Task: estimate the HSEsol result for a 2D slab of ordered Sb2S0.5SeTe1.5 (space group Cm) (layer number N = 1) (remark: doubtful).
Answer: electron affinity 4.12 eV